[r²SCAN+rVV10] adsorbate-free β-Si₃N₄(0001), surface Si atom (bonded to 3 N, and to C of the adsorbate; 0.2 Å below the adsorbate-free surface's top heavy atom; one of 2 alike) beside reacted MgCp2 (split into C5H5Mg (on N and Si) and C5H5 (on Si)), areal coverage of 0.67 per square nanometer (remark: the surface is metastable, as it has a lower form; other products may be lower): d_min(Si–N) = 1.69 Å, length of the longest silicon–nitrogen bond = 1.79 Å, Si(surface)-C(adsorbate) bond distance = 1.92 Å